lead diselenide [#58]
functional: PBEsol
remark: without LO-TO splitting
highest-frequency Γ mode without LO–TO splitting: 264 cm^-1

KLiBe2As2 [#164]
functional: PBEsol
formation enthalpy: -0.42 eV/atom

CuAgHgSnS4 [#82], biaxial ε∥ = +0.75%, (001) plane
functional: PBEsol
frequency of the lowest Γ-point optical mode (negative values denote imaginary frequencies): 33.95 cm^-1

La2Cu2Al5Ga [#38]
functional: HSE06
average volume per atom: 19.6 Å³ per atom

TaAl [P213], on the lattice of TaSn
functional: HSE06
calculated bandgap: 0.00 eV
experiment: unstrained TaAl (phase not stated): band gap = 0 eV (metallic, no gap)

Au4Pb4BiSb3 [#215]
functional: HSE06
formation enthalpy: -0.05 eV/atom

chalcopyrite cadmium tin phosphide, +4.5% [110]/[001] shear strain
functional: PBEsol
remark: without LO-TO splitting
highest-frequency Γ mode without LO–TO splitting: 340 cm^-1

Rb2NaRhF6 [Fm-3m]
functional: PBEsol+DMFT
largest long-lived d-shell local moment in the paramagnetic state: 0.030 Bohr magnetons
instantaneous d-shell moment (maximum over sites): 0.788 Bohr magnetons

K2CdBrCl3 [Cm]
functional: PBEsol
conduction-band effective mass: 0.39 m0

BaTl2Te4 [#66]
functional: TM
DOS within ~0.4 eV of EF: 0.109 states/eV per atom

Mg6SSe2Te3 [#6], biaxial ε∥ = +2.4%, (100) plane
functional: r²SCAN
average volume per atom: 29.8 Å³ per atom

TiMo4 [#166]
functional: HSE06
remark: without LO-TO splitting
highest-frequency Γ mode without LO–TO splitting: 292 cm^-1

KNaPb2Br6 [#146], +1.6% [1-100] uniaxial strain
functional: r²SCAN
E(ε) − E(0): 0.354 meV atom⁻¹
uniaxial tensile stress (negative in compression): 0.200 GPa

SrVAsO6 [P312]
functional: HSE06
formation enthalpy: -2.18 eV/atom

Ga3AlPSb3 [#25]
functional: PET-OMAD-S (machine-learned potential)
frequency of the lowest Γ-point optical mode (negative values denote imaginary frequencies): 47.94 cm^-1

ZrSi3C4 [#38]
functional: r²SCAN
ρ_calc: 3.918 g/cm3
mean nearest-neighbor separation: 1.922 angstrom
unit-cell parameter a: 3.197 angstrom
cell parameter along the b axis: 6.506 angstrom
unit cell dimension c: 9.108 angstrom
mean distance d_avg of the 4 nearest atoms from the Zr site: 2.111 angstrom